{"compound": "Si clathrate VIII", "system": "P substitutional (PSi) (site 2 of 4), 2.17% P", "method": "DFT (PBE)", "lattice constant a [Å]": 10.10, "mean distance from the doped site to its 4 nearest neighbours [Å]": 2.358, "change in volume per atom [%]": -0.593}